{"formula": "orthorhombic Sc2ZrO5", "sg": "#36", "case": "temperature: 300", "xc": "Boltzmann equation in PET-MAD, on a structure that the potential relaxed and DFT didn't", "MLIP-BTE fraction of phonon thermal conductivity arising from intermode tunneling at 300 K [%]": 5.42, "relative weight of the four-phonon channel in the scattering of phonons that carry heat, from MLIP-based Boltzmann transport at 300 K [%]": 7.7, "phonon mean free path at 50% cumulative lattice thermal conductivity at 300 K (BTE, machine-learning potential) [nm]": 51.1, "phonon thermal conductivity along a at 300 K from the BTE with MLIP force constants [W/m·K]": 12.34, "BTE-calculated LTC along the b axis at 300 K using a machine-learning force field (MLFF) [W/m·K]": 8.29, "phonon thermal conductivity along the c axis at 300 K from the BTE with an ML potential [W/m·K]": 10.11}
{"formula": "tetragonal Cd2AsI", "sg": "#122", "case": "temperature: 300", "xc": "Boltzmann equation in PET-MAD, on a structure that the potential relaxed and DFT didn't", "MLIP-BTE fraction of phonon thermal conductivity arising from intermode tunneling at 300 K [%]": 23.00, "relative weight of the four-phonon channel in the scattering of phonons that carry heat, from MLIP-based Boltzmann transport at 300 K [%]": 33.0, "phonon mean free path at 50% cumulative lattice thermal conductivity at 300 K (BTE, machine-learning potential) [nm]": 15.0, "phonon thermal conductivity along a at 300 K from the BTE with MLIP force constants [W/m·K]": 0.53, "BTE-calculated LTC along the b axis at 300 K using a machine-learning force field (MLFF) [W/m·K]": 0.53, "phonon thermal conductivity along the c axis at 300 K from the BTE with an ML potential [W/m·K]": 0.56}
{"formula": "cubic ZnGa2O4", "sg": "#227", "case": "temperature: 300", "xc": "Boltzmann equation in PET-OMat, on a structure that the potential relaxed and DFT didn't", "MLIP-BTE fraction of phonon thermal conductivity arising from intermode tunneling at 300 K [%]": 3.89, "relative weight of the four-phonon channel in the scattering of phonons that carry heat, from MLIP-based Boltzmann transport at 300 K [%]": 4.0, "phonon mean free path at 50% cumulative lattice thermal conductivity at 300 K (BTE, machine-learning potential) [nm]": 109.2, "phonon thermal conductivity along a at 300 K from the BTE with MLIP force constants [W/m·K]": 18.43, "BTE-calculated LTC along the b axis at 300 K using a machine-learning force field (MLFF) [W/m·K]": 18.43, "phonon thermal conductivity along the c axis at 300 K from the BTE with an ML potential [W/m·K]": 18.43, "experiment": "thermal conductivity 22.13 W/(m K) (spinel, single crystal, 298 K), thermal conductivity 22.1 W/(m K) (spinel, single crystal, 298 K)"}
{"formula": "rhombohedral ordered Mg0.5Cd0.5Te", "sg": "#160", "case": "temperature: 300", "xc": "Boltzmann equation in PET-MAD, on a structure that the potential relaxed and DFT didn't", "MLIP-BTE fraction of phonon thermal conductivity arising from intermode tunneling at 300 K [%]": 0.78, "relative weight of the four-phonon channel in the scattering of phonons that carry heat, from MLIP-based Boltzmann transport at 300 K [%]": 22.6, "phonon mean free path at 50% cumulative lattice thermal conductivity at 300 K (BTE, machine-learning potential) [nm]": 101.7, "phonon thermal conductivity along a at 300 K from the BTE with MLIP force constants [W/m·K]": 6.67, "BTE-calculated LTC along the b axis at 300 K using a machine-learning force field (MLFF) [W/m·K]": 6.67, "phonon thermal conductivity along the c axis at 300 K from the BTE with an ML potential [W/m·K]": 5.81}
{"formula": "tetragonal ZnGa2Te4", "sg": "#82", "case": "temperature: 300, grain: 20", "xc": "Boltzmann equation in PET-MAD, on a structure that the potential relaxed and DFT didn't", "MLIP-BTE fraction of phonon thermal conductivity arising from intermode tunneling at 300 K [%]": 1.00, "relative weight of the four-phonon channel in the scattering of phonons that carry heat, from MLIP-based Boltzmann transport at 300 K [%]": 8.0, "phonon mean free path at 50% cumulative lattice thermal conductivity at 300 K (BTE, machine-learning potential) [nm]": 99.4, "phonon thermal conductivity along a at 300 K from the BTE with MLIP force constants [W/m·K]": 5.77, "BTE-calculated LTC along the b axis at 300 K using a machine-learning force field (MLFF) [W/m·K]": 5.77, "phonon thermal conductivity along the c axis at 300 K from the BTE with an ML potential [W/m·K]": 6.76}
{"formula": "tetragonal ordered Mg0.5Hg0.5Te", "sg": "#122", "case": "temperature: 300", "xc": "Boltzmann equation in PET-MAD, on a structure that the potential relaxed and DFT didn't", "MLIP-BTE fraction of phonon thermal conductivity arising from intermode tunneling at 300 K [%]": 6.00, "relative weight of the four-phonon channel in the scattering of phonons that carry heat, from MLIP-based Boltzmann transport at 300 K [%]": 29.0, "phonon mean free path at 50% cumulative lattice thermal conductivity at 300 K (BTE, machine-learning potential) [nm]": 55.6, "phonon thermal conductivity along a at 300 K from the BTE with MLIP force constants [W/m·K]": 1.08, "BTE-calculated LTC along the b axis at 300 K using a machine-learning force field (MLFF) [W/m·K]": 1.08, "phonon thermal conductivity along the c axis at 300 K from the BTE with an ML potential [W/m·K]": 1.07}
{"formula": "Y2MgSe4", "sg": "Fd-3m", "case": "temperature: 300", "xc": "Boltzmann equation in PET-MAD, on a structure that the potential relaxed and DFT didn't", "MLIP-BTE fraction of phonon thermal conductivity arising from intermode tunneling at 300 K [%]": 3.55, "relative weight of the four-phonon channel in the scattering of phonons that carry heat, from MLIP-based Boltzmann transport at 300 K [%]": 6.9, "phonon mean free path at 50% cumulative lattice thermal conductivity at 300 K (BTE, machine-learning potential) [nm]": 87.8, "phonon thermal conductivity along a at 300 K from the BTE with MLIP force constants [W/m·K]": 5.80, "BTE-calculated LTC along the b axis at 300 K using a machine-learning force field (MLFF) [W/m·K]": 5.80, "phonon thermal conductivity along the c axis at 300 K from the BTE with an ML potential [W/m·K]": 5.80}
{"formula": "triclinic AgIn3Se5", "sg": "#1", "case": "temperature: 300", "xc": "Boltzmann equation in PET-MAD, on a structure that the potential relaxed and DFT didn't", "MLIP-BTE fraction of phonon thermal conductivity arising from intermode tunneling at 300 K [%]": 5.55, "relative weight of the four-phonon channel in the scattering of phonons that carry heat, from MLIP-based Boltzmann transport at 300 K [%]": 19.9, "phonon mean free path at 50% cumulative lattice thermal conductivity at 300 K (BTE, machine-learning potential) [nm]": 62.6, "phonon thermal conductivity along a at 300 K from the BTE with MLIP force constants [W/m·K]": 1.28, "BTE-calculated LTC along the b axis at 300 K using a machine-learning force field (MLFF) [W/m·K]": 1.28, "phonon thermal conductivity along the c axis at 300 K from the BTE with an ML potential [W/m·K]": 1.60}
{"formula": "rhombohedral BaSn2P2", "sg": "#166", "case": "temperature: 300", "xc": "Boltzmann equation in PET-MAD, on a structure that the potential relaxed and DFT didn't", "MLIP-BTE fraction of phonon thermal conductivity arising from intermode tunneling at 300 K [%]": 1.21, "relative weight of the four-phonon channel in the scattering of phonons that carry heat, from MLIP-based Boltzmann transport at 300 K [%]": 22.9, "phonon mean free path at 50% cumulative lattice thermal conductivity at 300 K (BTE, machine-learning potential) [nm]": 34.6, "phonon thermal conductivity along a at 300 K from the BTE with MLIP force constants [W/m·K]": 7.43, "BTE-calculated LTC along the b axis at 300 K using a machine-learning force field (MLFF) [W/m·K]": 7.43, "phonon thermal conductivity along the c axis at 300 K from the BTE with an ML potential [W/m·K]": 3.32}
{"formula": "tetragonal ordered AgCd0.5Zn1.5GaS4", "sg": "#81", "case": "temperature: 300", "xc": "Boltzmann equation in PET-MAD, on a structure that the potential relaxed and DFT didn't", "MLIP-BTE fraction of phonon thermal conductivity arising from intermode tunneling at 300 K [%]": 5.16, "relative weight of the four-phonon channel in the scattering of phonons that carry heat, from MLIP-based Boltzmann transport at 300 K [%]": 21.7, "phonon mean free path at 50% cumulative lattice thermal conductivity at 300 K (BTE, machine-learning potential) [nm]": 54.8, "phonon thermal conductivity along a at 300 K from the BTE with MLIP force constants [W/m·K]": 2.51, "BTE-calculated LTC along the b axis at 300 K using a machine-learning force field (MLFF) [W/m·K]": 2.51, "phonon thermal conductivity along the c axis at 300 K from the BTE with an ML potential [W/m·K]": 2.31}
{"formula": "Cu3TaSe4", "sg": "P-43m", "case": "temperature: 300", "xc": "Boltzmann equation in PET-MAD, on a structure that the potential relaxed and DFT didn't", "MLIP-BTE fraction of phonon thermal conductivity arising from intermode tunneling at 300 K [%]": 1.59, "relative weight of the four-phonon channel in the scattering of phonons that carry heat, from MLIP-based Boltzmann transport at 300 K [%]": 16.0, "phonon mean free path at 50% cumulative lattice thermal conductivity at 300 K (BTE, machine-learning potential) [nm]": 189.4, "phonon thermal conductivity along a at 300 K from the BTE with MLIP force constants [W/m·K]": 5.84, "BTE-calculated LTC along the b axis at 300 K using a machine-learning force field (MLFF) [W/m·K]": 5.84, "phonon thermal conductivity along the c axis at 300 K from the BTE with an ML potential [W/m·K]": 5.84}
{"formula": "CdSe", "sg": "F-43m", "case": "temperature: 300", "xc": "Boltzmann equation in PET-MAD, on a structure that the potential relaxed and DFT didn't", "MLIP-BTE fraction of phonon thermal conductivity arising from intermode tunneling at 300 K [%]": 2.12, "relative weight of the four-phonon channel in the scattering of phonons that carry heat, from MLIP-based Boltzmann transport at 300 K [%]": 44.8, "phonon mean free path at 50% cumulative lattice thermal conductivity at 300 K (BTE, machine-learning potential) [nm]": 282.8, "phonon thermal conductivity along a at 300 K from the BTE with MLIP force constants [W/m·K]": 9.61, "BTE-calculated LTC along the b axis at 300 K using a machine-learning force field (MLFF) [W/m·K]": 9.61, "phonon thermal conductivity along the c axis at 300 K from the BTE with an ML potential [W/m·K]": 9.61, "experiment": "CdSe (hexagonal, P63mc): thermal conductivity 6.9 W/(m K) (single crystal, along c, undoped); CdSe (hexagonal, point group 6mm, P63mc): thermal conductivity 6.2 W/(m K) (single crystal, in the basal plane, 293 K)"}
{"formula": "CuHg2AlTe4", "sg": "Pmn21", "case": "temperature: 300", "xc": "Boltzmann equation in PET-MAD, on a structure that the potential relaxed and DFT didn't", "MLIP-BTE fraction of phonon thermal conductivity arising from intermode tunneling at 300 K [%]": 5.60, "relative weight of the four-phonon channel in the scattering of phonons that carry heat, from MLIP-based Boltzmann transport at 300 K [%]": 19.5, "phonon mean free path at 50% cumulative lattice thermal conductivity at 300 K (BTE, machine-learning potential) [nm]": 54.9, "phonon thermal conductivity along a at 300 K from the BTE with MLIP force constants [W/m·K]": 1.34, "BTE-calculated LTC along the b axis at 300 K using a machine-learning force field (MLFF) [W/m·K]": 1.13, "phonon thermal conductivity along the c axis at 300 K from the BTE with an ML potential [W/m·K]": 1.30}
{"formula": "trigonal Y2O2S", "sg": "#164", "case": "temperature: 300", "xc": "Boltzmann equation in PET-MAD, on a structure that the potential relaxed and DFT didn't", "MLIP-BTE fraction of phonon thermal conductivity arising from intermode tunneling at 300 K [%]": 0.92, "relative weight of the four-phonon channel in the scattering of phonons that carry heat, from MLIP-based Boltzmann transport at 300 K [%]": 3.9, "phonon mean free path at 50% cumulative lattice thermal conductivity at 300 K (BTE, machine-learning potential) [nm]": 42.7, "phonon thermal conductivity along a at 300 K from the BTE with MLIP force constants [W/m·K]": 15.45, "BTE-calculated LTC along the b axis at 300 K using a machine-learning force field (MLFF) [W/m·K]": 15.45, "phonon thermal conductivity along the c axis at 300 K from the BTE with an ML potential [W/m·K]": 10.95}
{"formula": "monoclinic CaMgSi2O6", "sg": "#15", "case": "temperature: 300", "xc": "Boltzmann equation in PET-OMat, on a structure that the potential relaxed and DFT didn't", "MLIP-BTE fraction of phonon thermal conductivity arising from intermode tunneling at 300 K [%]": 9.23, "relative weight of the four-phonon channel in the scattering of phonons that carry heat, from MLIP-based Boltzmann transport at 300 K [%]": 5.8, "phonon mean free path at 50% cumulative lattice thermal conductivity at 300 K (BTE, machine-learning potential) [nm]": 16.3, "phonon thermal conductivity along a at 300 K from the BTE with MLIP force constants [W/m·K]": 4.73, "BTE-calculated LTC along the b axis at 300 K using a machine-learning force field (MLFF) [W/m·K]": 4.56, "phonon thermal conductivity along the c axis at 300 K from the BTE with an ML potential [W/m·K]": 8.56, "experiment": "thermal conductivity 4.933 W/(m K) (diopside), thermal conductivity 5.02 W/(m K) (diopside, polycrystal, 298 K)"}
{"formula": "BaNiMn3O8", "sg": "R-3m", "case": "temperature: 300", "xc": "Boltzmann equation in PET-OMat, on a structure that the potential relaxed and DFT didn't", "MLIP-BTE fraction of phonon thermal conductivity arising from intermode tunneling at 300 K [%]": 2.84, "relative weight of the four-phonon channel in the scattering of phonons that carry heat, from MLIP-based Boltzmann transport at 300 K [%]": 4.8, "phonon mean free path at 50% cumulative lattice thermal conductivity at 300 K (BTE, machine-learning potential) [nm]": 30.6, "phonon thermal conductivity along a at 300 K from the BTE with MLIP force constants [W/m·K]": 14.20, "BTE-calculated LTC along the b axis at 300 K using a machine-learning force field (MLFF) [W/m·K]": 14.20, "phonon thermal conductivity along the c axis at 300 K from the BTE with an ML potential [W/m·K]": 5.27}
{"formula": "Ca2MnO3", "sg": "P-3m1", "case": "temperature: 300", "xc": "Boltzmann equation in PET-OMat, on a structure that the potential relaxed and DFT didn't", "MLIP-BTE fraction of phonon thermal conductivity arising from intermode tunneling at 300 K [%]": 5.70, "relative weight of the four-phonon channel in the scattering of phonons that carry heat, from MLIP-based Boltzmann transport at 300 K [%]": 12.0, "phonon mean free path at 50% cumulative lattice thermal conductivity at 300 K (BTE, machine-learning potential) [nm]": 9.4, "phonon thermal conductivity along a at 300 K from the BTE with MLIP force constants [W/m·K]": 7.64, "BTE-calculated LTC along the b axis at 300 K using a machine-learning force field (MLFF) [W/m·K]": 7.64, "phonon thermal conductivity along the c axis at 300 K from the BTE with an ML potential [W/m·K]": 5.90}
{"formula": "monoclinic Sr2GaGeN", "sg": "#11", "case": "temperature: 300", "xc": "Boltzmann equation in PET-MAD, on a structure that the potential relaxed and DFT didn't", "MLIP-BTE fraction of phonon thermal conductivity arising from intermode tunneling at 300 K [%]": 3.22, "relative weight of the four-phonon channel in the scattering of phonons that carry heat, from MLIP-based Boltzmann transport at 300 K [%]": 8.8, "phonon mean free path at 50% cumulative lattice thermal conductivity at 300 K (BTE, machine-learning potential) [nm]": 26.7, "phonon thermal conductivity along a at 300 K from the BTE with MLIP force constants [W/m·K]": 3.07, "BTE-calculated LTC along the b axis at 300 K using a machine-learning force field (MLFF) [W/m·K]": 5.26, "phonon thermal conductivity along the c axis at 300 K from the BTE with an ML potential [W/m·K]": 2.21}
{"formula": "CdGeAsP", "sg": "I212121", "case": "temperature: 300", "xc": "Boltzmann equation in PET-MAD, on a structure that the potential relaxed and DFT didn't", "MLIP-BTE fraction of phonon thermal conductivity arising from intermode tunneling at 300 K [%]": 1.00, "relative weight of the four-phonon channel in the scattering of phonons that carry heat, from MLIP-based Boltzmann transport at 300 K [%]": 10.0, "phonon mean free path at 50% cumulative lattice thermal conductivity at 300 K (BTE, machine-learning potential) [nm]": 216.4, "phonon thermal conductivity along a at 300 K from the BTE with MLIP force constants [W/m·K]": 8.50, "BTE-calculated LTC along the b axis at 300 K using a machine-learning force field (MLFF) [W/m·K]": 8.92, "phonon thermal conductivity along the c axis at 300 K from the BTE with an ML potential [W/m·K]": 8.33}